{"formula": "amorphous In-Ga-Zn oxide (In:Ga:Zn = 1:1:2)", "case": "Zn atom (bonded to 4 O; 3.38 Å from the defect) at an O vacancy holding two H (charge +2; as one H on metal and a hydroxyl; the missing O was bonded to 1 Ga and 2 Zn; nearest metals Ga at 1.9 Å, Zn at 2.0 Å, Zn at 2.5 Å, Ga at 3.3 Å and Zn at 3.4 Å)", "xc": "LAK on r2SCAN geometries", "remark": "such values missed their lab check; a learned potential made the glass", "electric quadrupole interaction constant C_Q(⁶⁷Zn) [MHz]": 33.7}